Computed values

Formula  Case  Method  Remark  Breaking Si-Cl bond distance at the TS [Å]  Magnitude of the imaginary frequency at the transition state in the rigid-slab approximation [cm⁻¹]  Transition-state net Bader charge of the adsorbate [e]  Zero-point energy correction to the forward activation energy [eV]
decomposition of SiH3Cl* to SiH3* + Cl* over silicon-terminated tetragonal MoSi2(112) with preadsorbed bromine (6.5 atoms/nm²)  1.24 nm² surface supercell  rev-vdW-DF2  the layer has a lower arrangement that the search missed; the barrier may be too high, as the path starts above the reactants' lowest state; the surface itself rearranges; the layer rearranges into a higher form than its reference, and a lower one may exist  2.35  214  -0.18  -0.03